First-principles data

| compound | space group | case | theory | remark | result |
|---|---|---|---|---|---|
| amorphous In-Ga-Zn oxide (In:Ga:Zn = 4:2:3) | - | O atom (bonded to 1 Ga and 2 Zn; 2.78 Å from the defect) at an O vacancy holding one H (charge -1; as H on metal; the missing O was bonded to 2 In and 2 Zn; nearest metals In at 1.7 Å, In at 2.1 Å, Zn at 2.3 Å, Zn at 2.3 Å and In at 3.2 Å) | HSE06 on r2SCAN geometries | such values missed their lab check; a learned potential made the glass; metals trap two of the electrons, and in HSE06 such forms are almost never as stable as charge +1 | ¹⁷O quadrupolar coupling constant C_Q 5.42 MHz |
| Zn-substituted polar orthorhombic Hf₀.₅Zr₀.₅O₂ with Zn on 3.12% of cation sites and 1.56% of the O sites vacant to compensate it | - | film orientation (001), biaxial strain 0%, one Zr₁₆Hf₁₅ZnO₆₃ SQS, switching path: uniform, polar ↔ spacer layer swap | HSE06 on r2SCAN+rVV10 geometries | - | computed band-gap energy (at the transition state) 5.46 eV |
| Al3Ir | P63/mmc | free-standing 0.95 nm diameter [2-1-10] nanowire, 20 atoms per repeat, as Al15Ir5, 300 K, current along the wire | PBEsol on rescaled r2SCAN geometries | not checked against measurements | Sharvin conductance at a Fermi-level offset of -0.2 eV 3.59 G₀; Sharvin conductance at a Fermi-level offset of -0.1 eV 4.16 G₀; Sharvin conductance at a Fermi-level offset of +0.1 eV 3.04 G₀; Sharvin conductance at a Fermi-level offset of +0.2 eV 2.97 G₀ |
| a-InGaZnO₄ (low density, 4.75 g/cc) | - | O atom (bonded to 2 In and 1 Ga; 3.50 Å from the defect) at an O vacancy with one H 4.3 Å away (charge +1; as H on metal; the missing O was bonded to 2 In and 1 Ga; the metals nearest to the vacant site are Ga at 1.9 Å, In at 2.4 Å, In at 2.9 Å, Zn at 3.3 Å and Zn at 4.0 Å) | LAK on r2SCAN geometries | such values missed their lab check; a learned potential made the glass | ¹⁷O quadrupolar coupling constant C_Q 4.47 MHz |
| sapphire (Al₂O₃) | - | Tc_Al, spin-1 center in the 0 charge state, symmetry close to C1 | r2SCAN on HSE06 geometries | - | sum of Al atomic spin populations 0.03 electrons; sum of O atomic spin populations 0.36 electrons; sum of Tc atomic spin populations 1.61 electrons |
| bare AlN(101̄0) surface | - | N atom (in C2H6N; bonded to 2 C, and to Al of the surface) of reacted ZrCp(NMe2)3 (split into C9H17N2Zr (on Al and N) and C2H6N (on Al)), 0.59 nm⁻² coverage | HSE06 ΔSCF on r2SCAN+rVV10 geometries | its lab check passed, but had no case like this; other products may be lower | E_B(N 1s) (adsorbate-free surface E_vac = 0, calibrated to one experimental line) 402.32 eV; N 1s relative binding energy (substrate line set to zero) 1.20 eV |
| HfN | Fm3̄m | dissolved Ga, chemical-potential range limited by precipitation of the pure elements or by vacancies forming spontaneously, without other compounds as competing phases | r²SCAN | this method missed its lab check | equilibrium activation energy Q for diffusion via Hf vacancies in the Hf-rich limit, measured from its lowest-energy site 4.46 eV; equilibrium activation energy Q for diffusion via N vacancies in the Hf-rich limit, measured from its lowest-energy site 3.22 eV; equilibrium activation energy Q for diffusion via Hf vacancies in the N-rich limit, measured from its lowest-energy site 3.15 eV; equilibrium activation energy Q for diffusion via N vacancies in the N-rich limit, measured from its lowest-energy site 5.45 eV |
| AlAs (space group F-43m) doped with Ge to 1.4×10²¹ cm⁻³ (6.25% substitution of As) | - | periodic neutral impurities, r2SCAN lattice of the undoped host, spin-orbit coupling neglected | r²SCAN | not checked against measurements | energy difference between the valence band edge and the Fermi level (E_v − E_F) 0.176 eV; CBM position above E_F 1.780 eV |
| alpha-cristobalite SiO₂ (101) surface carrying 4.9 × 10¹⁴ single silanols/cm² | - | band of the bend of OH bonded to Si (mixed with the Si-O stretch of OH bonded to Si; motion of the slab's own bonds; 3 modes per cell) at the reacting site after the step O-H* + HfI4 → O-HfI3* + HI, in-plane cell area of 1.6 nm² | r2SCAN+rVV10 | not checked against measurements; the product may have lower forms; less sure, as it couples to atoms that were held | integrated IR absorption intensity per cell, polarised along the surface normal 150 km/mol |
| an N dangling bond (backed by two Si) near the interface of Si3N4 on the polar faces of Al0.25Ga0.75N | - | 2.6 Å into the amorphous Si3N4 from interface 2, the N face, (000-1), of Al0.25Ga0.75N against Si3N4 | TASK | one site in one model; shallow levels aren't counted | most stable defect charge state with the Fermi energy at the valence-band maximum of Al₀.₂₅Ga₀.₇₅N 1 e; favored charge state under n-type-limit conditions, E_F = E_C of Al₀.₂₅Ga₀.₇₅N -1 e |
| amorphous Al₂O₃ capped with amorphous ZrO₂ | - | Zr atom (bonded to 1 H at 1.97 Å and 6 O at 2.04 to 2.25 Å; bonded to the added H; 2.9 Å into the amorphous ZrO2 from the interface) at interstitial H (charge -1; 2.0 Å into the amorphous ZrO2 from the interface) in a stack | HSE06 | one small model of the interface | zirconium partial atomic charge (IAO scheme, ground state) 1.52 e |
| 4H-SiC | - | complex formed by Si-site vanadium and C on the Si site, 4H polytype, charge -1, C1 symmetry, local vibrational mode: the 4th highest of 5 found about its light atoms, mostly of atoms other than the defect's C, in a phonon gap | r²SCAN | the defect has a further local mode, which wasn't calculated | modal kinetic energy fraction (one C at 1.61 Å from the defect C) 0.29; kinetic energy fraction of the mode localized on a C atom near the defect 0.16; modal kinetic energy fraction (one C at 1.70 Å from the defect C) 0.14; modal kinetic energy fraction (one C at 1.67 Å from the defect C) 0.10; modal kinetic energy fraction (one C at 1.69 Å from the defect C) 0.03; kinetic energy fraction of the mode localized on a V atom near the defect 0.03 |
| decomposition of *IrCl(CO)₃ to *IrCl(CO)₂ and *CO on NH-modified Ir(111) (NH coverage 5.8 nm⁻²) | - | in-plane cell area 1.03 nm² | RPBE//rev-vdW-DF2 | the layer rearranges into a higher form than its reference, and a lower one may exist | TS energy vs. gas-phase reactant -0.39 eV; ΔE_TS relative to the clean surface (gas-phase reference for both) 1.14 eV |
| single Ti adatom on monolayer h-BN under 3% of biaxial tension | - | - | transition-state theory on r2SCAN+rVV10 | this method missed its lab check on barriers | single-path hopping rate in the most favorable direction at 25 °C 2.9e+08 s⁻¹; single-path hopping rate in the most favorable direction at 100 °C 2.1e+09 s⁻¹; single-path hopping rate in the most favorable direction at 250 °C 2e+10 s⁻¹; single-path hopping rate in the most favorable direction at 400 °C 6.8e+10 s⁻¹ |
| amorphous In-Ga oxide (In:Ga = 1:2) | - | Ga atom (with a share of the trapped electrons; neighbours O at 1.87, 1.89 and 1.91 Å; nearest metal Ga at 2.53 Å; 2.46 Å from the defect) at interstitial H (charge -1; as a hydroxyl; nearest metals Ga at 2.5 Å, Ga at 2.6 Å, In at 2.6 Å, Ga at 2.8 Å and In at 2.8 Å) | LAK on r2SCAN geometries | such values missed their lab check; a learned potential made the glass; metals trap two of the electrons, and in HSE06 such forms are almost never as stable as charge +1; includes a lasting rearrangement of the glass | gallium-71 quadrupolar coupling C_Q -18.6 MHz; η_Q 0.41 |
| m-HfO₂ | - | V_O–Sc_Hf pair, O site type: 3 × Hf at mean 2.08 Å, spin polarization 0 μB at q = +1 and 1 μB at q = 0, metastable minimum used for q = 0 | r²SCAN | such values missed their lab check | Franck–Condon energy E_FC in final charge state +1, from the ground-state geometry of initial charge state 0 1.21 eV; HR factor, q = +1, starting at the q = 0 geometry 37; effective phonon energy ħΩ in charge state +1, along the +1/0 configuration coordinate 27 meV; Franck–Condon energy E_FC in final charge state 0, from the ground-state geometry of initial charge state +1 1.16 eV; HR factor, q = 0, starting at the q = +1 geometry 35; effective phonon energy ħΩ in charge state 0, along the +1/0 configuration coordinate 28 meV |
| the product complex of the gas-phase ligand exchange Cu(iPr-amd) + Al(C2H5)3 → Cu(C2H5) + Al(iPr-amd)(C2H5)2 | - | singlet; iPr-amd: N,N'-diisopropylacetamidinate | ωB97X-D3(BJ) | - | distance between the Cu and N atoms whose bond is broken in the reaction 3.39 Å; Mayer bond order of the Cu–N bond broken in the reaction 0.00; distance between the Al and C atoms whose bond is broken in the reaction 3.93 Å; Mayer bond order of the Al–C bond broken in the reaction 0.00; r_Cu–C (bond formed during the reaction) 1.93 Å; Cu–C Mayer BO (bond made in the reaction) 1.01 |
| amorphous indium gallium zinc oxide with an atomic ratio of In:Ga:Zn = 1:3:2 | - | Ga atom (bonded to 4 O; 3.67 Å from the defect) at an O vacancy holding one H (charge +1; as H on metal; the missing O was bonded to 2 Ga and 2 Zn; nearest metals Zn at 1.7 Å, Ga at 1.9 Å, Ga at 2.3 Å, Zn at 2.4 Å and Ga at 3.4 Å) | r²SCAN | such values missed their lab check; a learned potential made the glass | gallium-71 quadrupolar coupling C_Q -14.6 MHz; η_Q 0.79 |
| slab of Pca2_1 Hf₀.₅Zr₀.₅O₂(001) in contact on both sides with the Si face of short-circuited CoSi₂(001) electrodes | - | 8 cation planes thick, ordered alloy, fluorite-type CoSi2 strained to fit the film, abrupt single-domain model, polarization counted from cubic fluorite, with 1/2 O removed for each outermost cation at its top interface, polarized toward the top interface, planes counted from the interface that the polarization points away from | r2SCAN+rVV10 | not checked against measurements; the electrode is strained by up to 5.1% | LDOS at E_F (cation plane 7) 0.014 per eV per cation; LDOS at E_F (cation plane 8) 0.16 per eV per cation |
| splitting of surface-bound C₂H₆ into surface-bound C₂H₅ and one hydrogen adatom on the molybdenum/silicon-terminated (110) face of tetragonal MoSi₂ | - | - | optB88-vdW//rev-vdW-DF2 | not checked against measurements | reaction energy for separately adsorbed reactants and products 0.41 eV |
| the reaction SiHBr2* → SiHBr* + Br* on Si-terminated HfSi(210) (axes b < c < a) | - | - | rev-vdW-DF2 | - | d(Br–Si) at the transition state for the bond being cleaved 2.87 Å; magnitude of the imaginary frequency at the transition state in the rigid-slab approximation 123 1/cm; net Bader charge of the adsorbate at the transition state -0.86 e; ZPE correction to the forward barrier -0.02 eV |
| amorphous indium gallium zinc oxide with an atomic ratio of In:Ga:Zn = 1:1:4 | - | O atom (bonded to 1 Ga and 2 Zn; 3.61 Å from the defect) at interstitial H (charge +1; as a hydroxyl; nearest metals Zn at 2.4 Å, In at 2.5 Å, Zn at 2.5 Å, In at 2.6 Å and Zn at 2.7 Å) | r²SCAN | such values missed their lab check; a learned potential made the glass; includes a lasting rearrangement of the glass | ¹⁷O quadrupolar coupling constant C_Q 4.03 MHz; η_Q 0.44 |
| Fe ad-cluster of 2 atoms on Ti(0001) | - | lowest-energy isomer identified, without surface reaction | RPBE | the same calculation in r2SCAN+rVV10 missed its lab check; the slab's magnetism may be an artefact; its magnetic state differs between methods | cluster binding energy per atom vs. separated adatoms on the surface (positive = bound) 0.06 eV; E_detach (one atom to an isolated adatom) 0.12 eV; excess energy per atom relative to the bulk metal 0.35 eV; cluster binding energy per atom with respect to atoms in vacuum (> 0 if bound) 3.92 eV |
| cubic diamond (C) | - | Hᵢ–Cᵢ pair, μ_tot(q = 0) = 1 μB, μ_tot(q = -1) = 0 μB | DD-r2SCAN | such values missed their lab check | vertical optical emission energy, conduction band to defect, charge 0 before capture 1.04 eV; vertical photoionization energy for electron emission from charge state -1 1.17 eV; E_em^vert (h⁺ capture, initial q = -1) 4.42 eV; E_abs for hole photoemission to the valence band from q = 0 (vertical) 4.55 eV |